| crystal | space group | method | heat of formation [eV/atom] | observed |
|---|---|---|---|---|
| MoGa4 | No. 229 | r2SCAN meta-GGA | -0.17 | - |
| Li2PtN | No. 164 | r2SCAN meta-GGA | -0.43 | - |
| M-SmTaO4 | - | r2SCAN meta-GGA | -3.53 | - |
| YP12I3 | No. 2 | r2SCAN+rVV10 | -0.38 | - |
| Y2MgCu2 | P4/mbm | r2SCAN meta-GGA | -0.23 | - |
| alpha-NaOH | No. 63 | HSE06+D3 | -1.44 | formation enthalpy -426.6 kJ/mol (α, 298 K) |
| KRuAs | No. 129 | r2SCAN+rVV10 | -0.45 | - |
| Ti2MnBe | No. 225 | r2SCAN meta-GGA | -0.14 | - |
| tetragonal double perovskite Sr2CdWO6 | I4/m | HSE06 hybrid DFT | -2.40 | - |
| K6HCl3 | No. 156 | r2SCAN+rVV10 | -1.40 | - |
| Cs2AgSbI6 | No. 148 | r2SCAN+rVV10 | -0.95 | - |
| antiperovskite Ca3SnO | - | r2SCAN meta-GGA | -1.81 | - |
| ReAlSi | No. 107 | r2SCAN+rVV10 | -0.51 | - |
| Lu2CSb | No. 194 | r2SCAN meta-GGA | -0.82 | - |
| MgZnTiO4 | No. 74 | r2SCAN meta-GGA | -2.77 | - |
| LiNO3 | No. 167 | r2SCAN meta-GGA | -1.03 | formation enthalpy -482.3 kJ/mol, or -0.9997 eV/atom (trigonal, 298 K) |
| Li4HgP2 | No. 31 | r2SCAN meta-GGA | -0.60 | - |
| V2ReTc | Fm-3m | r2SCAN meta-GGA | -0.44 | - |
| ThCo2B6 | No. 71 | r2SCAN meta-GGA | -0.44 | - |
| CaFeH3 | No. 221 | r2SCAN meta-GGA | -0.35 | - |
| ZrICl | P3m1 | PBE+D3 | -1.20 | - |
| Mg2SnCl6 | No. 162 | r2SCAN+rVV10 | -1.83 | - |
| CsLuSn2O6 | No. 193 | r2SCAN meta-GGA | -2.27 | - |
| Hf2ON2 | No. 71 | r2SCAN meta-GGA | -2.34 | - |